Calculated properties

C (Fd-3m), interstitial Mn, charge +1 | r²SCAN + T-matrix (remark: not checked against measurements; rough, as a distortion around the defect is nearly unstable) | ν_res for phonon scattering 5.9 THz
rutile SnO2 (P42/mnm), N on O's site, charge -1, atom: Sn with 1 N at 2.01 Å and 5 O at 2.09 to 2.10 Å, 2.0 Å from the defect | HSE06 ΔSCF on r²SCAN geometries (remark: such values missed their lab check, which had only other elements) | binding-energy shift of the Sn 3d photoemission peak from its position in the defect-free material -0.90 eV
a-InGaZnO4, In atom (bonded to 6 O; 3.93 Å from the defect) at an O vacancy holding one H (charge +1; as H on metal; the missing O was bonded to 3 In and 1 Zn; nearest metals Zn at 1.9 Å, In at 2.0 Å, In at 2.4 Å, In at 2.4 Å and Ga at 3.5 Å) | HSE06 on r²SCAN geometries (remark: such values missed their lab check, which had only other elements; a learned potential made the glass) | ¹¹⁵In NMR quadrupolar coupling parameter C_Q -400 MHz
H-loss channel forming AsH(SH)⁻ in DEA to gaseous AsH2(SH) | B2GP-PLYP-D3(BJ)//ωB97X-D3(BJ) (remark: not checked against measurements) | thermodynamic threshold (T = 0 K) 1.49 eV
the gas-phase reaction SiBr2Cl2 → SiBr2Cl + Cl | ωB97M(2)//PBE0-D3(BJ) (remark: not checked against measurements) | ΔHr(T = 298 K) 446.9 kJ mol⁻¹
hydrogen-passivated Si(100)-2×1 surface with one hydrogen atom on each dimer atom, etch step (*Si)2(*SiH)SiH + HCl(g) → (*Si)2SiHCl + *SiH2 (HCl breaking the Si-Si dimer bond; biaxially strained by +2%), periodic slab with a lateral area of 1.23 nm² | HSE06-D3(BJ)//r²SCAN+rVV10 (remark: its k-points omit Γ, so the gap may be too wide) | calculated Eg of the thin slab before reaction, surface states included 2.08 eV | vacuum-referenced highest occupied eigenvalue of the slab prior to the step -5.67 eV | lowest unoccupied level of the slab relative to the vacuum level before reaction -3.59 eV | calculated transition-state bandgap of the thin slab with surface states 2.11 eV | calculated energy gap Eg of the thin slab with its surface states after reaction, before product desorption 2.12 eV
non-crystalline In-Zn oxide of metal composition In:Zn = 1:2, Zn atom (neighbours O at 1.91, 1.92 and 1.96 Å; H at 1.78 Å; nearest metal In at 2.97 Å; 1.78 Å from the defect) at an O vacancy holding two H (charge 0; as two H on metals; the missing O was bonded to 2 In and 2 Zn; nearest metals Zn at 1.9 Å, In at 2.1 Å, In at 2.2 Å, Zn at 3.0 Å and Zn at 3.3 Å) | LAK ΔSCF on r²SCAN geometries (remark: not checked against measurements; a learned potential made the glass) | XPS chemical shift ΔEb of the Zn 2p level relative to its mean in the defect-free film 0.25 eV
gas-phase reaction Al(C2H5)2(acac) → Al(CH3C(O)CHC(CH2)O)(C2H5) + C2H6, acac: acetylacetonate | ωB97M-V//PBE0-D3(BJ) (remark: this method missed its lab check on main-group barriers) | Eyring activation enthalpy at 298 K (single step) 223.3 kJ mol⁻¹
β-Si3N4(0001) with 6.0 × 10¹⁴ NH2/cm² and 6.0 × 10¹⁴ NH/cm², etch step (*N)2(*NH)Sn(NH2) + HF(g) + H2O(g) → (*N)2(*NH)SnF + H2O(g) + NH3(g) (HF replacing NH2, with H2O as the proton's relay; Sn in place of the reacting Si atom), periodic slab with a lateral area of 1.50 nm² | HSE06-D3(BJ)//r²SCAN+rVV10 with a CCSD(T) cluster correction (remark: not checked against measurements) | pre-reaction coadsorption energy of the two molecules (negative values indicate binding) -1.21 eV | reaction energy ΔEr (free reactants → free products) -0.53 eV | ΔE_rxn from isolated reactants to adsorbed products (before desorption) -1.39 eV | ΔE_des for removal of both gas-phase products 0.86 eV
the first intermediate in the aqueous cleavage of the Si-N bond of Si(OH)2-NH in the ring Si(OH)2NH(SiH2NH)2 (a cluster model of silicon nitride) by water (helped by H3PO4), 3 further explicit waters, etchant at 1 mol/L, associative path; at this point: adduct | ωB97M-V/SMD//B3LYP-D4 | Si–N(leaving group) Wiberg bond index 0.75 | IAO net charge q(Si) of the central atom 1.80 e | q_IAO(leaving N) -1.20 e
non-crystalline In-Ga oxide of metal composition In:Ga = 1:1, O atom (bonded to 1 In and 2 Ga; 2.76 Å from the defect) at an O vacancy holding one H (charge -1; as H on metal; the missing O was bonded to 3 In; nearest metals In at 1.6 Å, In at 2.1 Å, Ga at 3.1 Å, In at 3.5 Å and In at 3.6 Å) | LAK on r²SCAN geometries (remark: such values missed their lab check; a learned potential made the glass; it may ionize in a larger cell; metals trap two of the electrons, and in HSE06 such forms are almost never as stable as charge +1) | ¹⁷O C_Q 5.67 MHz
zincblende AlN with 25% La cation substitution, stress-free, Al36La12N48 SQS supercell, one configuration | r²SCAN+rVV10 (remark: the same calculation in HSE06 missed its lab check) | calculated Eg (counting any defect levels) 2.25 eV
adsorbate-free cubic-phase TaN(100) with structural distortion, B atom (in B2H6; bonded to 4 H, and to Ta of the surface) of reacted B2H6 (rearranged), surface concentration Γ = 0.65 nm⁻² | RPBE ΔSCF on r²SCAN+rVV10 geometries (remark: not checked against measurements; the thin slab distorts; the surface is metastable, as it has a lower form; the slab is probably too thin, so it may be 0.4 eV off; other products may be lower) | B 1s CLS (reference: B bonded to 4 H and B in B2H6 gas, adsorbate-free surface WF added) -4.02 eV
a-SiO2 with a low mass density, one Cl2 molecule, at the minimum-energy site of one simulation cell, centre 3.26 Å from the closest atom of the guest-free glass, closest contact Cl···O = 2.95 Å | rev-vdW-DF2 on r²SCAN+rVV10 geometries (remark: not checked against measurements; the glass is a bond-switching model) | dissolution energy (referenced to the free gas, negative if favorable) -0.46 eV
non-crystalline In-Ga oxide of metal composition In:Ga = 3:1, In atom (bonded to 6 O; 3.32 Å from the defect) at interstitial H (charge +1; as a hydroxyl; nearest metals Ga at 2.4 Å, In at 2.5 Å, Ga at 2.5 Å, In at 2.6 Å and In at 3.3 Å) | HSE06 on r²SCAN geometries (remark: such values missed their lab check, which had only other elements; a learned potential made the glass; the sign means little, as η is near 1) | ¹¹⁵In NMR quadrupolar coupling parameter C_Q 147 MHz
interstitial O in non-crystalline Ga-Zn oxide of metal ratio Ga:Zn = 2:1, at a site where it rests at charge 0 as a peroxide ion, with O bonded to Ga at 1.89 Å, Zn at 2.10 Å, and O bonded to Ga at 1.95 Å, Zn at 2.16 Å, Zn at 2.22 Å | HSE06 (relaxed in HSE06) (remark: a learned potential made the glass; not checked against measurements, and a related check on crystals missed; one site in one model; includes a lasting rearrangement of the glass) | effective electron–electron correlation energy U -0.94 eV